Crystal & Space group & Method & Remark & Result \\
\hline
tetragonal Nd2BiN & P4/nmm, no. 129 & r2SCAN + spin-orbit coupling & The undoped crystal's own electrons and holes change the coefficient by 10 μV/K or more up to 10²⁰ per cm³ at 300 K, up to 10²¹ at 600 K and up to 10²¹ at 900 K, and the second set's often at heavier doping and lower temperature too. Those values, of which some even have their sign reversed, hang on the overlap, and on giving electrons and holes the same relaxation time. r2SCAN can close a real gap. In the DFT code and without spin-orbit coupling, HSE06 gives these bands no gap & intrinsic carrier concentration ni at T = 300 K 1.8e+20 cm⁻³; intrinsic carrier concentration ni at T = 600 K 2.3e+20 cm⁻³; intrinsic carrier concentration ni at T = 900 K 2.9e+20 cm⁻³ \\
cubic TlPd3O4 & Fm-3m, no. 225 & r2SCAN + spin-orbit coupling & The undoped crystal's own electrons and holes change the coefficient by 10 μV/K or more up to 10¹⁸ per cm³ at 900 K, and the second set's often at heavier doping and lower temperature too. Those values hang on the gap, and on giving electrons and holes the same relaxation time. r2SCAN usually makes a gap too narrow. HSE06 gives these bands a gap of 1.96 eV & intrinsic carrier concentration ni at T = 600 K 1.9e+15 cm⁻³; intrinsic carrier concentration ni at T = 900 K 2.6e+17 cm⁻³ \\
monoclinic palladium diselenide (PdSe2) & C2/c, no. 15 & HSE06 + spin-orbit coupling & - & intrinsic carrier concentration ni at T = 600 K 2.2e+17 cm⁻³; intrinsic carrier concentration ni at T = 900 K 4.1e+18 cm⁻³ \\
monoclinic AgMg2InSe4 & Cm, no. 8 & HSE06 + spin-orbit coupling & - & intrinsic carrier concentration ni at T = 600 K 4.8e+14 cm⁻³; intrinsic carrier concentration ni at T = 900 K 3.7e+16 cm⁻³ \\
orthorhombic BaGa2Te4 & Cccm, no. 66 & HSE06 + spin-orbit coupling & - & intrinsic carrier concentration ni at T = 600 K 2.5e+15 cm⁻³; intrinsic carrier concentration ni at T = 900 K 1.1e+17 cm⁻³ \\
α-silver antimony disulfide & C2/c, no. 15 & r2SCAN + spin-orbit coupling & - & intrinsic carrier concentration ni at T = 900 K 1.9e+16 cm⁻³ \\
orthorhombic Ca2MgBiSb & Cmc21, no. 36 & HSE06 + spin-orbit coupling & - & intrinsic carrier concentration ni at T = 300 K 4.8e+15 cm⁻³; intrinsic carrier concentration ni at T = 600 K 4.5e+17 cm⁻³; intrinsic carrier concentration ni at T = 900 K 2.8e+18 cm⁻³ \\
monoclinic CaCuScSe3 & P21/m, no. 11 & HSE06 + spin-orbit coupling & - & intrinsic carrier concentration ni at T = 600 K 7.9e+14 cm⁻³; intrinsic carrier concentration ni at T = 900 K 6.9e+16 cm⁻³ \\
CuSbF6 & Fm-3m & r2SCAN + spin-orbit coupling & The undoped crystal's own electrons and holes change the coefficient by 10 μV/K or more up to 10²¹ per cm³ at 300 K, up to 10²¹ at 600 K and up to 10²¹ at 900 K, and the second set's often at heavier doping and lower temperature too. Those values, of which some even have their sign reversed, hang on the overlap, and on giving electrons and holes the same relaxation time. r2SCAN can close a real gap. HSE06 gives these bands a gap of 0.42 eV & intrinsic carrier concentration ni at T = 300 K 2.7e+20 cm⁻³; intrinsic carrier concentration ni at T = 600 K 4.1e+20 cm⁻³; intrinsic carrier concentration ni at T = 900 K 5.6e+20 cm⁻³ \\
triclinic Pb2Se5 & P1, no. 1 & r2SCAN + spin-orbit coupling & The undoped crystal's own electrons and holes change the coefficient by 10 μV/K or more up to 10¹⁸ per cm³ at 300 K, up to 10¹⁹ at 600 K and up to 10²⁰ at 900 K, and the second set's often at heavier doping and lower temperature too. Those values, of which some even have their sign reversed, hang on the gap, and on giving electrons and holes the same relaxation time. r2SCAN usually makes a gap too narrow. HSE06 gives these bands a gap of 0.59 eV & intrinsic carrier concentration ni at T = 300 K 2e+17 cm⁻³; intrinsic carrier concentration ni at T = 600 K 6.9e+18 cm⁻³; intrinsic carrier concentration ni at T = 900 K 3.3e+19 cm⁻³ \\
tetragonal Ta3Ga2 & P4/mbm, no. 127 & HSE06 + spin-orbit coupling & - & intrinsic carrier concentration ni at T = 300 K 6.4e+21 cm⁻³; intrinsic carrier concentration ni at T = 600 K 6.4e+21 cm⁻³; intrinsic carrier concentration ni at T = 900 K 6.4e+21 cm⁻³ \\
monoclinic Ca4Ni3C5 & C2/m, no. 12 & HSE06 + spin-orbit coupling & - & intrinsic carrier concentration ni at T = 300 K 5.1e+20 cm⁻³; intrinsic carrier concentration ni at T = 600 K 5.6e+20 cm⁻³; intrinsic carrier concentration ni at T = 900 K 6.2e+20 cm⁻³ \\
hexagonal ordered ZrSb0.5P0.5 & P63/mmc, no. 194 & HSE06 + spin-orbit coupling & - & intrinsic carrier concentration ni at T = 300 K 6.4e+20 cm⁻³; intrinsic carrier concentration ni at T = 600 K 7.1e+20 cm⁻³; intrinsic carrier concentration ni at T = 900 K 8.2e+20 cm⁻³ \\
tetragonal Cu2ZnO4 & I41/amd, no. 141 & r2SCAN + spin-orbit coupling & The undoped crystal's own electrons and holes change the coefficient by 10 μV/K or more up to 10¹⁹ per cm³ at 600 K and up to 10²⁰ at 900 K, and the second set's often at heavier doping and lower temperature too. Those values, of which some even have their sign reversed, hang on the gap, and on giving electrons and holes the same relaxation time. r2SCAN usually makes a gap too narrow. HSE06 gives these bands a gap of 2.26 eV & intrinsic carrier concentration ni at T = 300 K 1.8e+15 cm⁻³; intrinsic carrier concentration ni at T = 600 K 2.7e+18 cm⁻³; intrinsic carrier concentration ni at T = 900 K 3.7e+19 cm⁻³ \\
orthorhombic LaInS3 & Pnma, no. 62 & HSE06 + spin-orbit coupling & - & intrinsic carrier concentration ni at T = 900 K 2.9e+15 cm⁻³ \\
Al5P3Se3 & Pmm2 & r2SCAN + spin-orbit coupling & - & intrinsic carrier concentration ni at T = 600 K 4.3e+14 cm⁻³; intrinsic carrier concentration ni at T = 900 K 4.5e+16 cm⁻³ \\
cubic Li2ZnSn & Fm-3m, no. 225 & r2SCAN + spin-orbit coupling & The undoped crystal's own electrons and holes change the coefficient by 10 μV/K or more up to 10²¹ per cm³ at 300 K, up to 10²¹ at 600 K and up to 10²¹ at 900 K, and the second set's often at heavier doping and lower temperature too. Those values hang on the overlap, and on giving electrons and holes the same relaxation time. r2SCAN can close a real gap. HSE06 gives these bands no gap & intrinsic carrier concentration ni at T = 300 K 5.6e+21 cm⁻³; intrinsic carrier concentration ni at T = 600 K 5.7e+21 cm⁻³; intrinsic carrier concentration ni at T = 900 K 5.7e+21 cm⁻³ \\
tetragonal Nb2Rh2GaSb & I-42d, no. 122 & r2SCAN + spin-orbit coupling & The undoped crystal's own electrons and holes change the coefficient by 10 μV/K or more up to 10¹⁸ per cm³ at 600 K and up to 10¹⁹ at 900 K, and the second set's often at heavier doping and lower temperature too. Those values, of which some even have their sign reversed, hang on the gap, and on giving electrons and holes the same relaxation time. HSE06 gives these bands a gap of 0.91 eV & intrinsic carrier concentration ni at T = 300 K 5.7e+14 cm⁻³; intrinsic carrier concentration ni at T = 600 K 3.3e+17 cm⁻³; intrinsic carrier concentration ni at T = 900 K 4.4e+18 cm⁻³ \\
rhombohedral KCd4As3 & R-3m, no. 166 & r2SCAN + spin-orbit coupling & The undoped crystal's own electrons and holes change the coefficient by 10 μV/K or more up to 10¹⁹ per cm³ at 300 K, up to 10²⁰ at 600 K and up to 10²⁰ at 900 K, and the second set's often at heavier doping and lower temperature too. Those values, of which some even have their sign reversed, hang on the gap, and on giving electrons and holes the same relaxation time. r2SCAN usually makes a gap too narrow & intrinsic carrier concentration ni at T = 300 K 4.2e+18 cm⁻³; intrinsic carrier concentration ni at T = 600 K 1.4e+19 cm⁻³; intrinsic carrier concentration ni at T = 900 K 2.8e+19 cm⁻³ \\
β-stannous sulfide & - & r2SCAN + spin-orbit coupling & The undoped crystal's own electrons and holes change the coefficient by 10 μV/K or more up to 10¹⁸ per cm³ at 600 K and up to 10¹⁹ at 900 K, and the second set's often at heavier doping and lower temperature too. Those values hang on the gap, and on giving electrons and holes the same relaxation time. r2SCAN usually makes a gap too narrow. HSE06 gives these bands a gap of 0.55 eV & intrinsic carrier concentration ni at T = 300 K 1.2e+16 cm⁻³; intrinsic carrier concentration ni at T = 600 K 7.2e+17 cm⁻³; intrinsic carrier concentration ni at T = 900 K 4e+18 cm⁻³ \\
orthorhombic Zr6O11 & Pmm2, no. 25 & HSE06 + spin-orbit coupling & - & intrinsic carrier concentration ni at T = 600 K 3.1e+15 cm⁻³; intrinsic carrier concentration ni at T = 900 K 2.1e+17 cm⁻³ \\
monoclinic Ge3SeS2 & P21/m, no. 11 & r2SCAN + spin-orbit coupling & The undoped crystal's own electrons and holes change the coefficient by 10 μV/K or more up to 10¹⁸ per cm³ at 600 K and up to 10¹⁹ at 900 K, and the second set's often at heavier doping and lower temperature too. Those values, of which some even have their sign reversed, hang on the gap, and on giving electrons and holes the same relaxation time. r2SCAN usually makes a gap too narrow. HSE06 gives these bands a gap of 0.88 eV & intrinsic carrier concentration ni at T = 300 K 1e+14 cm⁻³; intrinsic carrier concentration ni at T = 600 K 1.2e+17 cm⁻³; intrinsic carrier concentration ni at T = 900 K 1.9e+18 cm⁻³ \\
Cu2HgSnTe3S & Cm & HSE06 + spin-orbit coupling & - & intrinsic carrier concentration ni at T = 300 K 2.5e+16 cm⁻³; intrinsic carrier concentration ni at T = 600 K 1.1e+18 cm⁻³; intrinsic carrier concentration ni at T = 900 K 5.3e+18 cm⁻³ \\
hexagonal La5Pb3P & P63/mcm, no. 193 & HSE06 + spin-orbit coupling & - & intrinsic carrier concentration ni at T = 300 K 3e+19 cm⁻³; intrinsic carrier concentration ni at T = 600 K 1.3e+20 cm⁻³; intrinsic carrier concentration ni at T = 900 K 2.8e+20 cm⁻³ \\